Simulation summary

## a-InGaZnO4, O atom (of a hydroxyl; neighbours Ga at 1.89 Å (which has 4 O), Zn at 2.01 Å (5 O); H at 0.971 Å; 0.97 Å from the defect) at interstitial H (charge +1; as a hydroxyl; nearest metals Zn at 2.2 Å, Ga at 2.4 Å, In at 2.7 Å, Ga at 2.8 Å and In at 2.9 Å), convolved with a 1 eV broadening function, energies calibrated on the observed peak of ZnO
r2SCAN with a full core hole results
remark: such values missed their lab check; a learned potential made the glass
onset of the O K-edge absorption (where the cross-section reaches 0.25 Mb): 533.55 eV
centroid of the O K-edge absorption (over 528 to 548 eV): 539.40 eV
peak energy of the O K-edge absorption (1st of 3 peaks): 536.6 eV
peak energy of the O K-edge absorption (2nd of 3 peaks): 538.7 eV
peak energy of the O K-edge absorption (3rd of 3 peaks): 543.8 eV

## V_O near the Al2O3/4H-SiC(0001) interface, 5.4 Å deep in a-Al2O3 on Si-face 4H-SiC (0001), interface 1, 3 Al neighbours
HISS results
remark: one site in one model; a metastable level in HSE06; includes a wider rearrangement of the stack; a lower structure may be missing; the same calculation in HSE06 missed its lab check
transition level above valence band of 4H-SiC (+2/+1): 1.34 eV

## isolated slab with 8 metal-atom layers built from bulk P21/c Hf0.5Zr0.5O2 in the (-101) orientation, alternating planes of hafnium and zirconium, subjected to a biaxial strain of +3%, pristine surfaces
r2SCAN+rVV10 results
remark: not checked against measurements
surface energy (mean of both faces, relative to the equally strained crystal): 1.56 J/m²
energy relative to the bulk monoclinic (P21/c) phase without strain: 525.0 meV per cation
energy of the equally strained crystal that it was cut from relative to the bulk monoclinic (P21/c) phase without strain: 72.5 meV per cation
magnitude of the difference between its faces' vacuum levels: 0.00 eV

## bare Cu2O(111), ordered monolayer of the thiol C8H18S (R-SH → RS* + H*, R = octyl, H* on a surface anion)
rev-vdW-DF2 results
remark: this kind of calculation missed its lab check; a non-stoichiometric surface may be more stable; at one density or more, the molecules pull a cation off the surface, and may etch it; at one density or more, includes a rearrangement of the surface
packing density with the lowest energy per molecule (out of 3.23 and 4.84): 3.23 molecules/nm²

## a-In-Ga-O (cation ratio In:Ga = 1:1), O atom (bonded to 1 In and 2 Ga; 3.66 Å from the defect) at interstitial H (charge +1; as a hydroxyl; nearest metals In at 2.6 Å, In at 2.7 Å, Ga at 2.8 Å, In at 2.8 Å and Ga at 2.9 Å)
LAK on r2SCAN geometries results
remark: such values missed their lab check; a learned potential made the glass
quadrupole coupling C_Q of ¹⁷O: 5.37 MHz

## amorphous Si3N4, surface groups: 4.3 NH2/nm² + 4.3 NH/nm², reaction [C2H3O2]* + Ru(tmm)(CO)3 → [C2H3O2]Ru(tmm)(CO)2* + CO (Ru(tmm)(CO)3 = tricarbonyl(trimethylenemethane)ruthenium) at a full inhibitor layer of acetic acid (bound by AcOH + NH2* → C2H3O2* + NH3; 4.3 per nm²), less one molecule per cell,, surface cell area 1.16 nm²
HSE06-D3(BJ)//r2SCAN+rVV10 results
remark: not checked against measurements; its edge-sharing tetrahedra may be unusually reactive; one patch of a glass that a learned potential made; the slab has a lower form
reaction energy (from the separated reactants to the adsorbed products): 0.61 eV
reaction energy (from the separated reactants to the separated products): 0.92 eV

## MoO2Cl2* on CH3-precovered Mo(110), 3.6 CH3 nm⁻², supercell area of 1.12 nm²
optB88-vdW//rev-vdW-DF2 results
remark: the same calculation in rev-vdW-DF2 missed its lab check on clean surfaces; it may split as it lands
change in adsorption energy from the clean surface (positive if weaker): 0.41 eV

## cubic diamond (C), In at a substitutional site (In_C), μi = μi(pure element) for every species
r2SCAN with HSE06 band edges results
remark: not converged with the cell's size; not checked against measurements
formation energy with Fermi level in mid gap: 14.43 eV
most stable charge with Fermi level in mid gap: -1 e

## bilayer of α-In2Se3-type In2S3 (fourfold side down) in AbBcA CbBaC stacking, sites labeled bottom to top, uppercase for anions and lowercase for cations
rev-vdW-DF2 results
remark: not checked against measurements; rough, as the gap is nearly or fully closed; a layer's own planes slip at some shifts, so it may keep its form only by symmetry
valence band maximum relative to the vacuum above: -7.190 eV
conduction band minimum relative to the vacuum above: -7.186 eV

## rock-salt Ga0.75Sc0.25N doped with 16.7 at.% Gd (cation basis), relaxed lattice parameters and positions (zero stress), one Ga28Sc12Gd8N48 SQS, no configurational averaging
DFT (LDA) results
remark: not checked against measurements
lattice constant a: 4.439 Å

## amorphous phase of In-Ga-Zn-O with 2:1:1 cation stoichiometry, O atom (bonded to 1 In, 1 Ga and 1 Zn; 3.02 Å from the defect) at an O vacancy holding one H (charge +1; as H on metal; the missing O was bonded to 1 In, 1 Ga and 1 Zn; nearest metals Ga at 1.7 Å, Zn at 2.1 Å, In at 2.1 Å, In at 3.6 Å and In at 3.8 Å)
DFT-r2SCAN results
remark: such values missed their lab check; a learned potential made the glass
quadrupole coupling C_Q of ¹⁷O: 5.94 MHz
field-gradient asymmetry η: 0.21

## bimolecular surface reaction of IrCl3 and BH2 adsorbates to IrCl2 and BH2Cl adsorbates on the (111) face of iridium
RPBE//rev-vdW-DF2 results
remark: only an estimate, as no saddle converged; further bonds break past the saddle
activation barrier from the separately adsorbed reactants: 0.72 eV

## polar orthorhombic ZrO2 (space group 29) with a cation-site Ti fraction of 6.25%, (001) film biaxially strained by +2%, one Zr30Ti2O64 SQS, P reversal in 32 f.u., lowest path found, path unconstrained
r2SCAN+rVV10 results
volume per cation site (at the transition state): 34.76 Å³
calculated band gap (at the transition state): 3.49 eV

## MoP (No. 187), unsupported 0.84-nm-thick nanosheet with (10-10) faces, made, 6-atomic-layer slab, asymmetrically terminated, topmost layer P, 300 K, J ∥ [1-210]
PBEsol on rescaled r2SCAN geometries results
remark: not checked against measurements
ballistic conductance per width (Fermi level shifted by -0.2 eV): 7.32 G₀/nm
ballistic conductance per width (Fermi level shifted by -0.1 eV): 7.64 G₀/nm
ballistic conductance per width (Fermi level shifted by +0.1 eV): 8.28 G₀/nm
ballistic conductance per width (Fermi level shifted by +0.2 eV): 7.15 G₀/nm

## NiSi(010) surface step SiHCl(ad) → SiCl(ad) + H(ad) (Ni/Si-terminated, cell edges b < a < c)
optB88-vdW//rev-vdW-DF2 results
remark: the same calculation in rev-vdW-DF2 missed its lab check; the saddle has no imaginary mode on a rigid slab
activation barrier from the adsorbed reactant: 0.28 eV

## gaseous IrO2I2, name: diiododioxoiridium
CCSD(T)//ωB97X-D3(BJ) results
remark: not checked against measurements; probably a little low, as the bonds to iodine come out too short
vertical electron affinity: 2.82 eV